Relaxed structures from a DFT study of a Ga vacancy near the interface of pseudomorphic Al0.5Ga0.5N on GaN(0001)

They can include metastable forms and reference structures, such as a clean host or a free molecule. Learned potentials proposed many of the starting structures, and made any amorphous part.

A periodic cell (Al40Ga119N160, charge +2, net moment 1 μB), relaxed in HSE06:
319
Lattice="12.7344 0 0 0 11.0283 0 0 0 25.6158" pbc="T T T"
N 9.531 1.845 0.688
N 3.166 1.86 0.709
N 12.727 1.852 0.746
N 1.559 4.612 0.687
N 7.922 4.599 0.698
N 11.117 4.609 0.731
N 6.332 7.354 0.704
N 9.525 7.364 0.728
N 12.71 7.371 0.688
N 1.581 10.133 0.747
N 4.754 10.126 0.707
N 7.939 10.115 0.735
N 11.123 10.121 0.686
N 6.348 1.849 0.754
N 4.745 4.599 0.755
N 3.168 7.36 0.751
Ga 4.749 0.932 1.349
Ga 7.949 0.925 1.343
Ga 11.121 0.928 1.326
Ga 3.132 3.698 1.328
Ga 9.518 3.682 1.324
Ga 12.71 3.697 1.336
Ga 1.556 6.446 1.324
Ga 7.931 6.44 1.331
Ga 11.12 6.452 1.333
Ga 6.343 9.193 1.337
Ga 9.538 9.203 1.34
Ga 12.712 9.209 1.328
Ga 1.588 0.942 1.361
Ga 6.341 3.687 1.361
Ga 4.755 6.433 1.363
Ga 3.17 9.204 1.351
N 7.947 0.92 3.308
N 11.134 0.939 3.298
N 3.084 3.727 3.341
N 9.505 3.684 3.295
N 12.692 3.704 3.31
N 7.924 6.439 3.303
N 1.547 6.459 3.304
N 11.113 6.458 3.294
N 3.167 9.197 3.32
N 6.336 9.185 3.313
N 9.539 9.205 3.304
N 12.725 9.228 3.299
N 4.737 0.95 3.351
N 1.612 0.966 3.359
N 6.308 3.683 3.355
N 4.738 6.397 3.362
Ga 6.368 1.831 3.936
Ga 9.539 1.848 3.924
Ga 3.181 1.925 3.947
Ga 12.718 1.863 3.918
Ga 4.691 4.553 3.942
Ga 7.924 4.606 3.929
Ga 11.087 4.623 3.909
Ga 6.334 7.342 3.94
Ga 3.149 7.357 3.924
Ga 9.518 7.367 3.92
Ga 12.69 7.394 3.915
Ga 1.585 10.138 3.933
Ga 4.754 10.117 3.934
Ga 7.941 10.105 3.925
Ga 11.127 10.132 3.927
Ga 1.495 4.654 3.973
N 6.409 1.8 5.896
N 9.562 1.842 5.885
N 0.042 1.921 5.88
N 7.916 4.589 5.893
N 11.105 4.628 5.868
N 3.124 7.302 5.886
N 6.287 7.276 5.906
N 9.511 7.36 5.882
N 12.701 7.398 5.873
N 4.75 10.11 5.898
N 7.941 10.078 5.889
N 11.147 10.142 5.888
N 1.625 10.199 5.901
N 3.331 2.166 6.085
N 4.552 4.3 6.085
Ga 0.028 3.792 6.439
Ga 1.503 6.36 6.441
Ga 8.002 0.88 6.53
Ga 11.165 0.954 6.519
Ga 9.545 3.676 6.519
Ga 7.935 6.427 6.532
Ga 11.11 6.463 6.507
Ga 0.008 9.234 6.518
Ga 3.16 9.18 6.531
Ga 6.351 9.152 6.525
Ga 9.555 9.194 6.521
Ga 4.871 0.887 6.567
Ga 1.589 1.011 6.566
Ga 6.421 3.591 6.568
Ga 4.679 6.394 6.57
N 3.589 3.435 6.693
N 3.354 3.571 8.093
N 0.036 3.676 8.407
N 1.605 6.405 8.406
N 1.616 0.92 8.484
N 4.831 0.876 8.49
N 7.992 0.896 8.481
N 11.173 0.92 8.467
N 6.423 3.638 8.493
N 9.579 3.665 8.469
N 4.777 6.408 8.488
N 7.97 6.419 8.479
N 11.15 6.431 8.46
N 0.02 9.188 8.466
N 3.192 9.169 8.476
N 6.382 9.163 8.474
N 9.569 9.183 8.475
Ga 1.582 4.602 9.026
Ga 0.013 1.843 9.107
Ga 3.235 1.77 9.072
Ga 6.416 1.802 9.149
Ga 9.579 1.828 9.119
Ga 4.854 4.579 9.076
Ga 8.006 4.59 9.13
Ga 11.161 4.597 9.095
Ga 0.005 7.347 9.091
Ga 3.178 7.334 9.11
Ga 6.388 7.336 9.124
Ga 9.561 7.348 9.118
Ga 1.603 10.092 9.121
Ga 4.797 10.063 9.13
Ga 7.977 10.087 9.124
Ga 11.159 10.107 9.112
N 3.211 1.843 11.007
N 1.643 4.568 10.97
N 4.78 4.566 11.014
N 11.168 4.584 11.047
N 0.024 7.338 11.04
N 0.016 1.833 11.051
N 6.388 1.819 11.083
N 9.572 1.829 11.065
N 7.982 4.586 11.07
N 3.19 7.336 11.053
N 6.379 7.336 11.065
N 9.563 7.34 11.068
N 1.607 10.102 11.064
N 4.789 10.094 11.069
N 7.969 10.092 11.073
N 11.162 10.102 11.06
Ga 1.611 0.917 11.687
Ga 4.791 0.904 11.712
Ga 7.986 0.903 11.717
Ga 11.159 0.908 11.715
Ga 0.028 3.669 11.68
Ga 3.204 3.659 11.704
Ga 6.389 3.663 11.701
Ga 9.574 3.664 11.717
Ga 1.605 6.412 11.691
Ga 4.785 6.417 11.69
Ga 7.973 6.423 11.723
Ga 11.161 6.425 11.696
Ga 0.013 9.177 11.711
Ga 3.195 9.177 11.707
Ga 6.38 9.174 11.726
Ga 9.569 9.181 11.708
N 1.639 0.933 13.633
N 0.051 3.691 13.627
N 6.405 3.688 13.644
N 4.813 6.436 13.636
N 11.185 6.444 13.643
N 3.223 9.196 13.649
N 4.751 0.895 13.667
N 8.002 0.928 13.659
N 11.128 0.896 13.673
N 3.164 3.65 13.654
N 9.536 3.652 13.674
N 1.571 6.398 13.651
N 7.939 6.409 13.678
N 6.346 9.164 13.68
N 9.593 9.201 13.654
N 12.716 9.163 13.669
Ga 0.018 1.836 14.271
Al 3.192 1.83 14.264
Ga 6.379 1.832 14.279
Al 9.563 1.831 14.268
Al 1.602 4.586 14.261
Ga 4.788 4.589 14.28
Al 7.969 4.587 14.265
Ga 11.161 4.591 14.274
Al 0.01 7.342 14.258
Ga 3.194 7.341 14.273
Al 6.373 7.341 14.265
Ga 9.565 7.347 14.281
Ga 1.604 10.105 14.274
Al 4.781 10.1 14.266
Ga 7.972 10.101 14.286
Al 11.153 10.101 14.265
N 3.156 1.817 16.154
N 9.524 1.815 16.16
N 0.036 1.853 16.225
N 6.399 1.851 16.231
N 1.566 4.572 16.152
N 4.807 4.607 16.23
N 7.93 4.571 16.157
N 11.179 4.607 16.227
N 6.336 7.327 16.157
N 12.709 7.328 16.151
N 3.215 7.363 16.226
N 9.585 7.364 16.233
N 1.625 10.125 16.227
N 4.746 10.088 16.157
N 7.991 10.121 16.237
N 11.116 10.087 16.158
Al 1.601 0.92 16.802
Ga 4.769 0.91 16.809
Al 7.968 0.919 16.804
Ga 11.139 0.911 16.807
Al 0.011 3.676 16.803
Ga 3.178 3.667 16.811
Al 6.376 3.675 16.804
Ga 9.547 3.668 16.807
Ga 1.586 6.423 16.808
Al 4.783 6.432 16.805
Ga 7.953 6.423 16.808
Al 11.154 6.433 16.802
Al 3.192 9.19 16.801
Ga 6.36 9.18 16.809
Al 9.561 9.19 16.805
Ga 12.73 9.181 16.806
N 1.625 0.939 18.697
N 7.99 0.939 18.699
N 0.033 3.696 18.697
N 6.398 3.696 18.698
N 4.806 6.452 18.698
N 11.175 6.453 18.696
N 3.215 9.209 18.696
N 9.583 9.21 18.699
N 4.741 0.901 18.768
N 11.111 0.902 18.766
N 3.15 3.658 18.768
N 9.517 3.659 18.766
N 1.559 6.415 18.766
N 7.924 6.415 18.767
N 6.332 9.172 18.768
N 12.702 9.172 18.765
Ga 0.007 1.843 19.338
Al 3.175 1.835 19.339
Ga 6.372 1.843 19.34
Al 9.542 1.835 19.337
Al 1.583 4.593 19.339
Ga 4.781 4.6 19.34
Al 7.949 4.592 19.337
Ga 11.148 4.6 19.337
Al 6.357 7.349 19.338
Al 12.726 7.35 19.336
Ga 3.189 7.358 19.339
Ga 9.556 7.357 19.337
Ga 1.599 10.114 19.338
Al 4.766 10.106 19.339
Ga 7.964 10.114 19.338
Al 11.135 10.107 19.336
N 3.141 1.822 21.236
N 9.507 1.821 21.234
N 1.549 4.58 21.236
N 7.913 4.578 21.234
N 6.322 7.335 21.235
N 12.692 7.337 21.233
N 4.731 10.094 21.237
N 11.1 10.094 21.232
N 0.024 1.86 21.303
N 6.388 1.86 21.305
N 4.796 4.617 21.306
N 11.164 4.617 21.302
N 3.206 7.375 21.305
N 9.571 7.373 21.302
N 1.616 10.132 21.304
N 7.979 10.131 21.304
Al 1.589 0.927 21.871
Ga 4.757 0.918 21.871
Al 7.954 0.926 21.87
Ga 11.125 0.918 21.865
Ga 3.164 3.675 21.869
Al 6.361 3.683 21.872
Ga 9.53 3.675 21.865
Al 12.729 3.683 21.868
Ga 1.573 6.434 21.866
Al 4.77 6.44 21.872
Ga 7.938 6.431 21.867
Al 11.138 6.441 21.866
Al 3.18 9.198 21.874
Ga 6.347 9.188 21.869
Al 9.546 9.198 21.866
Ga 12.717 9.191 21.865
N 1.616 0.95 23.775
N 4.726 0.908 23.842
N 7.977 0.947 23.773
N 11.097 0.91 23.832
N 0.018 3.704 23.77
N 3.133 3.665 23.839
N 6.382 3.702 23.777
N 9.498 3.665 23.833
N 1.544 6.425 23.834
N 7.906 6.42 23.835
N 4.793 6.457 23.777
N 11.162 6.463 23.767
N 3.205 9.218 23.779
N 6.316 9.176 23.838
N 9.571 9.219 23.767
N 12.69 9.183 23.832
Al 3.167 1.847 24.406
Ga 6.357 1.848 24.398
Al 9.532 1.844 24.396
Ga 12.727 1.849 24.391
Al 1.569 4.604 24.392
Ga 4.762 4.604 24.395
Al 7.935 4.6 24.402
Ga 11.128 4.607 24.383
Ga 3.175 7.362 24.395
Al 6.344 7.356 24.405
Ga 9.537 7.364 24.383
Al 12.714 7.363 24.395
Ga 1.584 10.124 24.393
Al 4.758 10.117 24.408
Ga 7.949 10.118 24.388
Al 11.125 10.117 24.395

A periodic cell (Al40Ga119N160, charge +2, net moment 1 μB), relaxed in HSE06:
319
Lattice="12.7344 0 0 0 11.0283 0 0 0 25.6158" pbc="T T T"
N 9.531 1.845 0.687
N 3.166 1.86 0.709
N 12.727 1.852 0.746
N 1.559 4.612 0.687
N 7.922 4.6 0.698
N 11.117 4.609 0.731
N 6.332 7.354 0.704
N 9.525 7.364 0.728
N 12.71 7.371 0.688
N 1.581 10.133 0.747
N 4.754 10.126 0.707
N 7.939 10.116 0.735
N 11.123 10.122 0.686
N 6.348 1.849 0.754
N 4.745 4.599 0.755
N 3.168 7.36 0.751
Ga 4.749 0.932 1.349
Ga 7.949 0.925 1.343
Ga 11.121 0.928 1.326
Ga 3.132 3.698 1.328
Ga 9.518 3.682 1.324
Ga 12.71 3.697 1.336
Ga 1.556 6.447 1.324
Ga 7.931 6.44 1.331
Ga 11.12 6.453 1.333
Ga 6.343 9.193 1.337
Ga 9.538 9.204 1.339
Ga 12.712 9.209 1.328
Ga 1.588 0.942 1.361
Ga 6.341 3.687 1.36
Ga 4.755 6.433 1.363
Ga 3.17 9.204 1.35
N 7.947 0.92 3.308
N 11.134 0.94 3.297
N 3.084 3.728 3.34
N 9.505 3.685 3.295
N 12.692 3.704 3.31
N 7.924 6.439 3.303
N 1.547 6.459 3.304
N 11.113 6.458 3.294
N 3.167 9.197 3.32
N 6.336 9.185 3.313
N 9.539 9.205 3.303
N 12.725 9.229 3.299
N 1.612 0.966 3.359
N 4.737 0.95 3.35
N 6.308 3.683 3.354
N 4.738 6.397 3.362
Ga 6.368 1.831 3.936
Ga 9.539 1.848 3.923
Ga 3.181 1.925 3.947
Ga 12.718 1.864 3.918
Ga 4.691 4.553 3.942
Ga 7.924 4.606 3.929
Ga 11.087 4.623 3.909
Ga 6.334 7.342 3.94
Ga 3.149 7.357 3.924
Ga 9.518 7.367 3.92
Ga 12.69 7.394 3.915
Ga 1.585 10.138 3.933
Ga 4.754 10.117 3.934
Ga 7.941 10.105 3.925
Ga 11.127 10.132 3.927
Ga 1.495 4.654 3.972
N 6.409 1.801 5.896
N 9.562 1.842 5.885
N 0.042 1.921 5.88
N 7.916 4.589 5.893
N 11.105 4.628 5.868
N 3.124 7.302 5.886
N 6.287 7.276 5.905
N 9.511 7.36 5.882
N 12.701 7.398 5.873
N 4.75 10.11 5.898
N 7.941 10.078 5.889
N 11.147 10.142 5.888
N 1.625 10.199 5.901
N 3.331 2.166 6.084
N 4.552 4.3 6.085
Ga 0.028 3.793 6.439
Ga 1.503 6.36 6.441
Ga 8.002 0.88 6.53
Ga 11.165 0.954 6.518
Ga 9.545 3.676 6.519
Ga 7.935 6.427 6.531
Ga 11.11 6.463 6.507
Ga 0.008 9.234 6.518
Ga 3.16 9.18 6.531
Ga 6.351 9.153 6.525
Ga 9.555 9.194 6.521
Ga 4.871 0.887 6.567
Ga 1.589 1.012 6.566
Ga 6.421 3.592 6.567
Ga 4.679 6.394 6.57
N 3.589 3.435 6.692
N 3.354 3.571 8.093
N 0.036 3.677 8.407
N 1.605 6.405 8.406
N 1.616 0.92 8.484
N 4.831 0.876 8.49
N 7.992 0.896 8.481
N 11.173 0.92 8.467
N 6.423 3.638 8.493
N 9.579 3.666 8.469
N 4.777 6.408 8.487
N 7.97 6.419 8.479
N 11.15 6.431 8.46
N 0.02 9.188 8.466
N 3.192 9.169 8.476
N 6.382 9.163 8.473
N 9.569 9.183 8.475
Ga 1.582 4.602 9.026
Ga 0.013 1.843 9.107
Ga 3.235 1.77 9.072
Ga 6.416 1.802 9.149
Ga 9.579 1.828 9.119
Ga 4.854 4.579 9.076
Ga 8.006 4.59 9.13
Ga 11.161 4.598 9.095
Ga 0.005 7.347 9.091
Ga 3.178 7.334 9.11
Ga 6.388 7.336 9.123
Ga 9.561 7.348 9.118
Ga 1.603 10.093 9.121
Ga 4.797 10.063 9.13
Ga 7.977 10.087 9.123
Ga 11.159 10.107 9.112
N 3.211 1.844 11.007
N 1.643 4.568 10.97
N 4.78 4.566 11.014
N 11.168 4.584 11.047
N 0.024 7.339 11.04
N 0.016 1.833 11.051
N 6.388 1.819 11.082
N 9.572 1.829 11.065
N 7.982 4.586 11.07
N 3.19 7.336 11.053
N 6.379 7.337 11.065
N 9.563 7.341 11.068
N 1.606 10.102 11.064
N 4.789 10.094 11.069
N 7.969 10.092 11.073
N 11.162 10.102 11.06
Ga 1.611 0.917 11.687
Ga 4.791 0.904 11.712
Ga 7.986 0.903 11.717
Ga 11.159 0.908 11.715
Ga 0.028 3.669 11.68
Ga 3.204 3.66 11.703
Ga 6.389 3.663 11.701
Ga 9.574 3.664 11.717
Ga 1.605 6.412 11.691
Ga 4.785 6.417 11.69
Ga 7.973 6.423 11.723
Ga 11.161 6.425 11.696
Ga 0.013 9.177 11.711
Ga 3.195 9.177 11.707
Ga 6.38 9.174 11.725
Ga 9.569 9.181 11.708
N 1.639 0.933 13.633
N 0.051 3.691 13.627
N 6.405 3.688 13.644
N 4.813 6.436 13.636
N 11.185 6.444 13.643
N 3.223 9.196 13.649
N 4.751 0.895 13.667
N 8.002 0.929 13.659
N 11.128 0.896 13.673
N 3.164 3.651 13.654
N 9.536 3.652 13.674
N 1.571 6.398 13.651
N 7.939 6.409 13.678
N 6.346 9.164 13.68
N 9.593 9.201 13.654
N 12.716 9.163 13.669
Ga 0.018 1.836 14.271
Al 3.192 1.83 14.264
Ga 6.379 1.832 14.279
Al 9.563 1.831 14.268
Al 1.602 4.586 14.261
Ga 4.788 4.589 14.28
Al 7.969 4.588 14.265
Ga 11.161 4.591 14.274
Al 0.01 7.342 14.258
Ga 3.194 7.341 14.273
Al 6.373 7.341 14.265
Ga 9.565 7.347 14.28
Ga 1.604 10.105 14.274
Al 4.781 10.1 14.265
Ga 7.972 10.102 14.286
Al 11.153 10.102 14.265
N 3.156 1.817 16.154
N 9.524 1.816 16.16
N 0.036 1.854 16.225
N 6.399 1.851 16.231
N 1.566 4.572 16.151
N 4.807 4.607 16.23
N 7.93 4.571 16.157
N 11.179 4.608 16.227
N 6.336 7.327 16.157
N 12.709 7.328 16.151
N 3.215 7.363 16.226
N 9.585 7.364 16.233
N 1.625 10.125 16.227
N 4.746 10.088 16.157
N 7.991 10.121 16.237
N 11.116 10.087 16.157
Al 1.601 0.92 16.802
Ga 4.769 0.91 16.809
Al 7.968 0.919 16.804
Ga 11.139 0.911 16.807
Al 0.011 3.676 16.802
Ga 3.178 3.667 16.81
Al 6.376 3.675 16.804
Ga 9.547 3.668 16.807
Ga 1.586 6.424 16.808
Al 4.783 6.432 16.804
Ga 7.953 6.424 16.808
Al 11.154 6.433 16.801
Al 3.192 9.19 16.801
Ga 6.36 9.18 16.809
Al 9.561 9.19 16.805
Ga 12.73 9.181 16.806
N 1.625 0.939 18.696
N 7.99 0.939 18.699
N 0.033 3.696 18.696
N 6.398 3.696 18.698
N 4.806 6.452 18.698
N 11.175 6.453 18.696
N 3.215 9.209 18.696
N 9.583 9.21 18.699
N 4.741 0.901 18.767
N 11.111 0.902 18.765
N 3.15 3.658 18.767
N 9.517 3.659 18.766
N 1.559 6.415 18.766
N 7.924 6.415 18.766
N 6.332 9.172 18.768
N 12.702 9.172 18.765
Ga 0.007 1.843 19.338
Al 3.175 1.835 19.339
Ga 6.372 1.843 19.34
Al 9.542 1.836 19.337
Al 1.583 4.593 19.339
Ga 4.781 4.6 19.34
Al 7.949 4.592 19.337
Ga 11.148 4.601 19.337
Al 6.357 7.349 19.338
Ga 3.189 7.358 19.339
Ga 9.556 7.357 19.337
Al 12.726 7.35 19.336
Ga 1.599 10.115 19.338
Al 4.766 10.106 19.339
Ga 7.964 10.114 19.338
Al 11.135 10.107 19.336
N 3.141 1.822 21.236
N 9.507 1.821 21.234
N 1.549 4.58 21.235
N 7.913 4.578 21.234
N 6.322 7.335 21.235
N 12.692 7.337 21.233
N 4.731 10.094 21.236
N 11.1 10.094 21.232
N 0.024 1.86 21.302
N 6.388 1.86 21.305
N 4.796 4.617 21.305
N 11.164 4.617 21.302
N 3.206 7.375 21.305
N 9.571 7.373 21.302
N 1.616 10.132 21.304
N 7.979 10.131 21.304
Al 1.589 0.928 21.871
Ga 4.757 0.918 21.871
Al 7.954 0.926 21.87
Ga 11.125 0.919 21.865
Ga 3.164 3.675 21.868
Al 6.361 3.683 21.872
Ga 9.53 3.675 21.865
Al 12.729 3.683 21.867
Ga 1.573 6.434 21.866
Al 4.77 6.44 21.872
Ga 7.938 6.431 21.867
Al 11.138 6.441 21.866
Al 3.18 9.198 21.873
Ga 6.347 9.188 21.869
Al 9.546 9.198 21.866
Ga 12.717 9.191 21.865
N 1.616 0.95 23.775
N 4.726 0.908 23.842
N 7.977 0.947 23.773
N 11.097 0.91 23.832
N 0.018 3.704 23.77
N 3.133 3.665 23.839
N 6.382 3.702 23.777
N 9.498 3.665 23.832
N 1.544 6.425 23.834
N 7.906 6.42 23.835
N 4.793 6.457 23.776
N 11.162 6.463 23.767
N 3.205 9.218 23.779
N 6.316 9.176 23.838
N 9.571 9.219 23.767
N 12.69 9.183 23.832
Al 3.167 1.847 24.405
Ga 6.357 1.848 24.398
Al 9.532 1.844 24.396
Ga 12.727 1.849 24.391
Al 1.569 4.605 24.392
Ga 4.762 4.604 24.395
Al 7.935 4.6 24.402
Ga 11.128 4.607 24.383
Ga 3.175 7.362 24.395
Al 6.344 7.356 24.405
Ga 9.537 7.364 24.383
Al 12.714 7.363 24.394
Ga 1.584 10.124 24.393
Al 4.758 10.117 24.408
Ga 7.949 10.118 24.388
Al 11.125 10.117 24.395

A periodic cell (Al40Ga119N160, charge +1), relaxed in HSE06:
319
Lattice="12.7344 0 0 0 11.0283 0 0 0 25.6158" pbc="T T T"
N 3.18 1.837 0.681
N 6.371 1.839 0.718
N 9.547 1.838 0.679
N 12.731 1.839 0.717
N 1.587 4.596 0.681
N 4.777 4.599 0.726
N 7.958 4.596 0.676
N 11.141 4.599 0.721
N 3.184 7.359 0.718
N 6.367 7.354 0.677
N 9.551 7.354 0.724
N 12.728 7.354 0.676
N 1.591 10.109 0.721
N 4.773 10.107 0.676
N 7.96 10.111 0.724
N 11.138 10.109 0.679
Ga 1.588 0.919 1.327
Ga 4.776 0.914 1.313
Ga 7.965 0.922 1.338
Ga 11.134 0.916 1.324
Ga 3.177 3.675 1.306
Ga 6.377 3.677 1.327
Ga 9.544 3.674 1.324
Ga 12.73 3.677 1.327
Ga 1.585 6.44 1.313
Ga 4.78 6.445 1.327
Ga 7.954 6.432 1.325
Ga 11.145 6.437 1.339
Ga 3.187 9.197 1.337
Ga 6.363 9.189 1.324
Ga 9.554 9.193 1.34
Ga 12.726 9.189 1.324
N 1.584 0.92 3.288
N 4.779 0.918 3.28
N 7.96 0.92 3.3
N 11.138 0.918 3.292
N 3.179 3.677 3.299
N 6.372 3.673 3.288
N 9.547 3.675 3.291
N 12.729 3.673 3.287
N 1.59 6.442 3.279
N 4.774 6.444 3.288
N 7.954 6.432 3.293
N 11.144 6.434 3.301
N 3.184 9.197 3.301
N 6.364 9.191 3.291
N 9.551 9.19 3.3
N 12.73 9.191 3.291
Ga 3.182 1.836 3.873
Ga 6.368 1.837 3.916
Ga 9.55 1.839 3.924
Ga 12.728 1.837 3.916
Ga 1.587 4.6 3.871
Ga 4.776 4.599 3.869
Ga 7.96 4.596 3.922
Ga 11.138 4.595 3.918
Ga 3.181 7.358 3.916
Ga 6.368 7.356 3.922
Ga 9.548 7.351 3.923
Ga 12.732 7.356 3.922
Ga 1.586 10.11 3.918
Ga 4.778 10.112 3.922
Ga 7.959 10.109 3.921
Ga 11.139 10.11 3.925
N 3.181 1.6 5.811
N 1.385 4.716 5.808
N 4.979 4.718 5.808
N 6.374 1.835 5.887
N 9.549 1.839 5.888
N 12.723 1.834 5.886
N 7.965 4.596 5.887
N 11.133 4.596 5.885
N 3.182 7.365 5.887
N 6.373 7.361 5.888
N 9.549 7.35 5.887
N 12.727 7.358 5.887
N 1.582 10.103 5.886
N 4.781 10.105 5.888
N 7.962 10.11 5.886
N 11.137 10.109 5.888
Ga 1.537 0.898 6.548
Ga 4.826 0.901 6.549
Ga 7.97 0.912 6.525
Ga 11.128 0.912 6.525
Ga 6.408 3.644 6.548
Ga 12.689 3.644 6.547
Ga 9.55 3.672 6.525
Ga 7.961 6.434 6.524
Ga 11.137 6.433 6.523
Ga 1.596 6.49 6.547
Ga 4.769 6.492 6.547
Ga 3.181 9.206 6.526
Ga 6.379 9.194 6.525
Ga 9.549 9.186 6.523
Ga 12.72 9.193 6.525
N 1.581 0.914 8.491
N 4.783 0.915 8.489
N 7.957 0.92 8.485
N 11.141 0.92 8.482
N 6.374 3.671 8.491
N 9.55 3.674 8.481
N 12.725 3.671 8.489
N 1.59 6.445 8.487
N 4.774 6.445 8.49
N 7.958 6.432 8.481
N 11.141 6.432 8.483
N 3.182 9.192 8.486
N 6.37 9.192 8.481
N 9.549 9.19 8.483
N 12.729 9.192 8.481
N 3.184 3.676 8.74
Ga 3.183 1.779 9.136
Ga 6.373 1.834 9.14
Ga 9.55 1.838 9.124
Ga 12.724 1.834 9.139
Ga 1.541 4.626 9.133
Ga 4.825 4.625 9.138
Ga 7.971 4.599 9.126
Ga 11.129 4.598 9.128
Ga 3.181 7.358 9.139
Ga 6.379 7.361 9.126
Ga 9.549 7.354 9.123
Ga 12.722 7.361 9.126
Ga 1.583 10.098 9.13
Ga 4.781 10.099 9.127
Ga 7.961 10.11 9.125
Ga 11.138 10.111 9.123
N 3.184 1.831 11.085
N 6.364 1.837 11.088
N 9.552 1.84 11.076
N 12.73 1.837 11.088
N 1.586 4.601 11.083
N 4.779 4.599 11.09
N 7.961 4.597 11.076
N 11.138 4.594 11.081
N 0 7.354 11.075
N 3.18 7.352 11.087
N 6.37 7.355 11.076
N 9.547 7.351 11.079
N 1.587 10.107 11.082
N 4.777 10.109 11.077
N 7.956 10.109 11.081
N 11.143 10.111 11.075
Ga 1.587 0.916 11.722
Ga 4.777 0.913 11.733
Ga 7.963 0.918 11.717
Ga 11.136 0.916 11.728
Ga 3.18 3.675 11.723
Ga 6.375 3.676 11.722
Ga 9.547 3.674 11.727
Ga 12.728 3.676 11.721
Ga 1.586 6.439 11.732
Ga 4.778 6.442 11.722
Ga 7.957 6.433 11.726
Ga 11.141 6.435 11.715
Ga 3.184 9.194 11.719
Ga 6.367 9.19 11.728
Ga 9.551 9.191 11.713
Ga 12.727 9.19 11.727
N 1.62 0.937 13.667
N 4.745 0.902 13.691
N 7.989 0.937 13.665
N 11.111 0.902 13.688
N 0.029 3.694 13.667
N 3.152 3.659 13.684
N 6.397 3.694 13.668
N 9.519 3.659 13.688
N 1.56 6.417 13.69
N 7.928 6.416 13.687
N 4.805 6.452 13.667
N 11.172 6.451 13.664
N 3.213 9.209 13.666
N 6.336 9.173 13.688
N 9.58 9.208 13.663
N 12.703 9.173 13.688
Ga 0 1.84 14.29
Al 3.181 1.838 14.274
Ga 6.37 1.84 14.29
Al 9.548 1.838 14.275
Al 1.589 4.595 14.274
Ga 4.777 4.597 14.288
Al 7.958 4.596 14.275
Ga 11.143 4.598 14.289
Ga 3.185 7.355 14.29
Al 6.366 7.353 14.275
Ga 9.552 7.355 14.287
Al 12.73 7.352 14.275
Ga 1.592 10.11 14.29
Al 4.774 10.108 14.276
Ga 7.961 10.111 14.288
Al 11.139 10.109 14.274
N 3.15 1.821 16.166
N 9.517 1.82 16.167
N 0.028 1.856 16.242
N 6.395 1.855 16.242
N 1.559 4.577 16.166
N 4.803 4.612 16.241
N 7.926 4.577 16.167
N 11.17 4.613 16.242
N 6.334 7.334 16.167
N 12.701 7.334 16.167
N 3.211 7.37 16.242
N 9.578 7.37 16.241
N 1.619 10.127 16.242
N 4.742 10.091 16.168
N 7.987 10.127 16.241
N 11.109 10.091 16.166
Al 1.596 0.923 16.808
Ga 4.765 0.915 16.813
Al 7.963 0.923 16.808
Ga 11.132 0.914 16.812
Al 0.004 3.68 16.808
Ga 3.173 3.672 16.813
Al 6.372 3.68 16.808
Ga 9.54 3.672 16.813
Ga 1.581 6.428 16.813
Al 4.78 6.437 16.808
Ga 7.949 6.429 16.813
Al 11.146 6.437 16.808
Al 3.188 9.194 16.809
Ga 6.357 9.186 16.813
Al 9.555 9.194 16.807
Ga 12.723 9.186 16.813
N 1.625 0.94 18.7
N 7.992 0.94 18.7
N 0.033 3.697 18.7
N 6.4 3.697 18.7
N 4.808 6.454 18.7
N 11.175 6.454 18.7
N 3.216 9.211 18.701
N 9.584 9.211 18.699
N 4.742 0.902 18.769
N 11.11 0.902 18.769
N 3.151 3.659 18.769
N 9.518 3.659 18.769
N 1.559 6.416 18.769
N 7.926 6.416 18.769
N 6.335 9.173 18.769
N 12.701 9.173 18.769
Ga 0.007 1.844 19.337
Al 3.177 1.836 19.337
Ga 6.374 1.844 19.337
Al 9.544 1.836 19.336
Al 1.585 4.593 19.337
Ga 4.783 4.601 19.338
Al 7.952 4.593 19.337
Ga 11.15 4.601 19.337
Al 6.361 7.35 19.337
Al 12.727 7.35 19.337
Ga 3.191 7.358 19.337
Ga 9.558 7.358 19.337
Ga 1.599 10.115 19.337
Al 4.769 10.107 19.336
Ga 7.966 10.115 19.337
Al 11.136 10.107 19.336
N 3.148 1.819 21.23
N 9.515 1.819 21.228
N 1.556 4.576 21.23
N 7.923 4.576 21.229
N 6.331 7.333 21.229
N 12.698 7.333 21.229
N 4.74 10.09 21.228
N 11.106 10.09 21.228
N 0.029 1.857 21.298
N 6.396 1.857 21.298
N 4.804 4.614 21.299
N 11.172 4.614 21.298
N 3.213 7.371 21.298
N 9.58 7.371 21.297
N 1.621 10.128 21.298
N 7.989 10.128 21.297
Al 1.596 0.923 21.864
Ga 4.764 0.914 21.862
Al 7.964 0.923 21.863
Ga 11.131 0.914 21.861
Al 0.004 3.681 21.864
Ga 3.172 3.672 21.863
Al 6.372 3.68 21.864
Ga 9.54 3.671 21.861
Ga 1.58 6.429 21.862
Al 4.78 6.438 21.864
Ga 7.948 6.429 21.862
Al 11.146 6.438 21.863
Al 3.188 9.195 21.862
Ga 6.357 9.186 21.861
Al 9.555 9.194 21.864
Ga 12.723 9.186 21.861
N 1.626 0.94 23.761
N 4.74 0.9 23.823
N 7.994 0.94 23.759
N 11.106 0.9 23.821
N 0.033 3.698 23.761
N 3.149 3.658 23.825
N 6.401 3.698 23.761
N 9.516 3.657 23.822
N 1.556 6.415 23.823
N 7.925 6.415 23.822
N 4.81 6.455 23.761
N 11.175 6.455 23.759
N 3.217 9.213 23.758
N 6.333 9.172 23.822
N 9.585 9.211 23.761
N 12.698 9.172 23.822
Ga 0.002 1.841 24.378
Al 3.179 1.836 24.39
Ga 6.373 1.841 24.378
Al 9.546 1.837 24.392
Al 1.586 4.595 24.39
Ga 4.781 4.6 24.38
Al 7.956 4.595 24.39
Ga 11.145 4.601 24.38
Ga 3.188 7.359 24.378
Al 6.365 7.352 24.39
Ga 9.555 7.357 24.384
Al 12.727 7.352 24.39
Ga 1.595 10.112 24.38
Al 4.771 10.107 24.39
Ga 7.964 10.113 24.383
Al 11.137 10.108 24.392
